Computed values

According to r2SCAN+D4, the (10-10) surface of hcp Sr (P63/mmc) (7.2 Å film) (remark: doubtful: it includes the strain energy of another functional's geometry) has a surface energy of 0.40 J/m2.
At the PBE level, the (010) orthorhombic TaVH surface (Fdd2) (9.1 Å thick film) shows a surface energy of 1.88 J/m2.
According to r2SCAN+SOC, the (101) tetragonal PtPb4 surface (P4/nbm) (8.9 Å thick film) (remark: doubtful: it includes the strain energy of another functional's geometry) has a surface energy of 0.43 J/m2.
According to PBEsol, the (11-20) CuPt-ordered Ga0.5Al0.5As surface (4.0 Å thick film) has a surface energy of 0.62 J/m2.
At the rev-vdW-DF2 level, the (110) tetragonal WGeSi surface (I4mm) (9.2 Å thick film) (remark: doubtful: it includes the strain energy of another functional's geometry) shows a surface energy of 2.16 J/m2.
At the PBEsol level, the (100) surface of NbTi (Cmmm) (6.4 Å film) shows a surface energy of 2.21 J/m2.
According to WC, the (110) orthorhombic ordered MnGa0.5Al0.5 surface (Pmmm) (13.0 Å thick film) (remark: doubtful: it includes the strain energy of another functional's geometry) has a surface energy of 1.77 J/m2.
At the EAM (force field) level, the (010) orthorhombic TiW surface (Cmmm) (11.4 Å thick film) shows a surface energy of 1.93 J/m2.
According to r2SCAN, the (110) zinc blende cadmium(II) oxide surface (9.0 Å thick film) has a surface energy of 0.91 J/m2. In experiments on CdO (Fm-3m), the mean surface energy is 0.5 J/m² (rough surface enthalpy from heat of dissolution of powder, heat of solution calorimetry).
According to PBE, the (001) monoclinic AlCu surface (C2/m) (4.3 Å thick film) has a surface energy of 1.13 J/m2.
At the MACE-MPA-0 (machine-learned potential) level, the (001) surface plane of monoclinic tantalum(V) oxide (Ta2O5) (C2/m) (6.9 Å thick film) shows a surface energy of 0.42 J/m2.
At the PBE+D3 level, the (11-20) trigonal ordered In0.5Ga0.5Sb surface (P3m1) (11.1 Å thick film) (remark: doubtful: it includes the strain energy of another functional's geometry) shows a surface energy of 0.47 J/m2.